{"formula": "low-density non-crystalline InGaZnO4 (mass density 5.53 g/cm³)", "case": "O atom (bonded to 2 Ga and 1 Zn; 3.76 Å from the defect) at an O vacancy (charge 0; the missing O was bonded to 1 Ga and 3 Zn; nearest metals Zn at 1.7 Å, Ga at 1.8 Å, Zn at 2.2 Å, Zn at 3.3 Å and Zn at 3.5 Å)", "xc": "HSE06 on r2SCAN geometries", "remark": "such values missed their lab check; a learned potential made the glass", "quadrupole coupling C_Q of ¹⁷O [MHz]": 5.76}
{"formula": "amorphous oxide with a metal composition of In:Ga:Zn = 1:1:4", "case": "O atom (bonded to 1 In, 2 Ga and 1 Zn; 2.70 Å from the defect) at interstitial H (charge -1; as H on metal; nearest metals Zn at 1.7 Å, In at 1.8 Å, Zn at 2.6 Å, Ga at 3.2 Å and Zn at 3.2 Å)", "xc": "LAK on r2SCAN geometries", "remark": "such values missed their lab check; a learned potential made the glass; usually not the lowest form at this charge", "quadrupole coupling C_Q of ¹⁷O [MHz]": 0.87}
{"formula": "amorphous In-Ga-Zn oxide (In:Ga:Zn = 1:3:2)", "case": "O atom (of a hydroxyl; neighbours Ga at 2.05 Å (which has 5 O), Zn at 2.09 Å (4 O), Zn at 2.30 Å (5 O); H at 0.971 Å; 0.97 Å from the defect) at interstitial H (charge -1; as a hydroxyl; nearest metals Zn at 2.4 Å, Zn at 2.5 Å, Ga at 2.5 Å, Zn at 2.8 Å and In at 3.1 Å)", "xc": "LAK on r2SCAN geometries", "remark": "such values missed their lab check; a learned potential made the glass; metals trap two of the electrons, and in HSE06 such forms are almost never as stable as charge +1; includes a lasting rearrangement of the glass", "quadrupole coupling C_Q of ¹⁷O [MHz]": -6.30, "field-gradient asymmetry η": 0.24}
{"formula": "amorphous In-Ga-Zn oxide (In:Ga:Zn = 4:2:3)", "case": "O atom (bonded to 2 In and 2 Zn; 3.89 Å from the defect) at interstitial H (charge -1; as H on metal; nearest metals In at 2.0 Å, In at 2.0 Å, In at 2.3 Å, Zn at 3.0 Å and Zn at 3.0 Å)", "xc": "HSE06 on r2SCAN geometries", "remark": "such values missed their lab check; a learned potential made the glass; usually not the lowest form at this charge; includes a lasting rearrangement of the glass", "quadrupole coupling C_Q of ¹⁷O [MHz]": -1.72}
{"formula": "amorphous Ga2O3", "case": "O atom (bonded to 3 Ga; 2.76 Å from the defect) at interstitial H (charge +1; as a hydroxyl; nearest metals Ga at 2.4 Å, Ga at 2.5 Å, Ga at 2.8 Å, Ga at 3.3 Å and Ga at 3.3 Å)", "xc": "LAK on r2SCAN geometries", "remark": "such values missed their lab check; a learned potential made the glass; includes a lasting rearrangement of the glass", "quadrupole coupling C_Q of ¹⁷O [MHz]": 4.68}
{"formula": "amorphous In-Zn-O with In:Zn = 1:1", "case": "O atom (bonded to 3 In; 2.67 Å from the defect) at an O vacancy (charge +2; the missing O was bonded to 4 In; nearest metals In at 2.1 Å, In at 2.3 Å, In at 2.6 Å, In at 2.7 Å and Zn at 3.0 Å)", "xc": "LAK on r2SCAN geometries", "remark": "such values missed their lab check; a learned potential made the glass; includes a lasting rearrangement of the glass", "quadrupole coupling C_Q of ¹⁷O [MHz]": 4.17}
{"formula": "amorphous oxide with a metal composition of In:Ga:Zn = 3:1:1", "case": "O atom (bonded to 1 In and 2 Zn; 2.95 Å from the defect) at interstitial H (charge +1; as a hydroxyl; nearest metals In at 2.6 Å, In at 2.6 Å, In at 3.0 Å, Ga at 3.2 Å and In at 3.8 Å)", "xc": "LAK on r2SCAN geometries", "remark": "such values missed their lab check; a learned potential made the glass; the sign means little, as η is near 1", "quadrupole coupling C_Q of ¹⁷O [MHz]": 3.60}
{"formula": "amorphous oxide with a metal composition of In:Ga:Zn = 2:1:2", "case": "O atom (bonded to 3 In and 1 Zn; to 2 In and 1 Zn without the defect; 2.45 Å from the defect) at interstitial H (charge -1; as H on metal; nearest metals In at 1.9 Å, In at 2.0 Å, Zn at 3.1 Å, Zn at 3.2 Å and In at 3.3 Å)", "xc": "HSE06 on r2SCAN geometries", "remark": "such values missed their lab check; a learned potential made the glass; the structure isn't a minimum in HSE06; usually not the lowest form at this charge", "quadrupole coupling C_Q of ¹⁷O [MHz]": 2.41}
{"formula": "amorphous In-Ga-Zn oxide (In:Ga:Zn = 2:2:1)", "case": "O atom (bonded to 3 In and 1 Ga; 2.52 Å from the defect) at interstitial H (charge +1; as a hydroxyl; nearest metals In at 2.5 Å, In at 2.7 Å, In at 2.7 Å, In at 2.7 Å and Zn at 2.7 Å)", "xc": "HSE06 on r2SCAN geometries", "remark": "such values missed their lab check; a learned potential made the glass; includes a lasting rearrangement of the glass; the sign means little, as η is near 1", "quadrupole coupling C_Q of ¹⁷O [MHz]": 1.74}
{"formula": "amorphous In-Zn-O with In:Zn = 2:1", "case": "O atom (bonded to 3 In and 1 Zn; 2.87 Å from the defect) at interstitial H (charge -1; as a hydroxyl; nearest metals In at 2.5 Å, Zn at 2.6 Å, In at 2.7 Å, In at 2.9 Å and In at 2.9 Å)", "xc": "HSE06 on r2SCAN geometries", "remark": "such values missed their lab check; a learned potential made the glass; it may ionize in a larger cell; metals trap two of the electrons, and in HSE06 such forms are almost never as stable as charge +1; includes a lasting rearrangement of the glass; the sign means little, as η is near 1", "quadrupole coupling C_Q of ¹⁷O [MHz]": -2.14}
{"formula": "amorphous oxide with a metal composition of In:Ga:Zn = 10:1:1", "case": "O atom (bonded to 2 In and 1 Zn; 1.75 Å from the defect) at interstitial H (charge +1; as a hydroxyl; nearest metals Zn at 2.2 Å, In at 2.5 Å, In at 2.6 Å, In at 2.7 Å and In at 2.9 Å)", "xc": "HSE06 on r2SCAN geometries", "remark": "such values missed their lab check; a learned potential made the glass", "quadrupole coupling C_Q of ¹⁷O [MHz]": 5.10}
{"formula": "amorphous In-Ga-Zn oxide (In:Ga:Zn = 5:1:6)", "case": "O atom (bonded to 2 In and 2 Zn at 1.93 to 2.32 Å), defect-free, quenched sample 4", "xc": "LAK on r2SCAN geometries", "remark": "such values missed their lab check; a learned potential made the glass", "quadrupole coupling C_Q of ¹⁷O [MHz]": 2.68}
{"formula": "amorphous oxide with a metal composition of In:Ga:Zn = 2:1:1", "case": "O atom (bonded to 1 In, 1 Ga and 2 Zn; 3.06 Å from the defect) at an O vacancy (charge +2; the missing O was bonded to 1 In, 2 Ga and 1 Zn; nearest metals Ga at 2.1 Å, Ga at 2.2 Å, In at 2.7 Å, Ga at 3.0 Å and Zn at 3.1 Å)", "xc": "LAK on r2SCAN geometries", "remark": "such values missed their lab check; a learned potential made the glass; includes a lasting rearrangement of the glass", "quadrupole coupling C_Q of ¹⁷O [MHz]": -3.07}
{"formula": "amorphous oxide with a metal composition of In:Ga:Zn = 1:3:6", "case": "O atom (bonded to 2 Ga; 3.86 Å from the defect) at an O vacancy holding one H (charge -1; as H on metal; the missing O was bonded to 2 Ga and 1 Zn; nearest metals Ga at 1.8 Å, Zn at 2.0 Å, Ga at 2.4 Å, Zn at 2.5 Å and Zn at 3.1 Å)", "xc": "LAK on r2SCAN geometries", "remark": "such values missed their lab check; a learned potential made the glass; it may ionize in a larger cell; metals trap two of the electrons, and in HSE06 such forms are almost never as stable as charge +1; the sign means little, as η is near 1", "quadrupole coupling C_Q of ¹⁷O [MHz]": -4.78}
{"formula": "amorphous In-Ga-O with In:Ga = 3:1", "case": "O atom (bonded to 3 In; 2.96 Å from the defect) at an O vacancy (charge 0; the missing O was bonded to 3 In; nearest metals In at 1.7 Å, In at 2.0 Å, In at 2.1 Å, In at 3.7 Å and In at 3.7 Å)", "xc": "r²SCAN", "remark": "such values missed their lab check; a learned potential made the glass; the structure isn't a minimum in HSE06; it may ionize in a larger cell", "quadrupole coupling C_Q of ¹⁷O [MHz]": 5.57, "field-gradient asymmetry η": 0.11}
{"formula": "amorphous oxide with a metal composition of In:Ga:Zn = 5:1:3", "case": "O atom (bonded to 3 In and 1 Zn; 3.12 Å from the defect) (the higher in coupling of 2 such) at an O vacancy holding one H (charge +1; as H on metal; the missing O was bonded to 3 In and 1 Zn; nearest metals In at 2.0 Å, In at 2.4 Å, In at 2.5 Å, Zn at 2.9 Å and In at 3.4 Å)", "xc": "r²SCAN", "remark": "such values missed their lab check; a learned potential made the glass; the structure isn't a minimum in HSE06", "quadrupole coupling C_Q of ¹⁷O [MHz]": 1.44, "field-gradient asymmetry η": 0.51}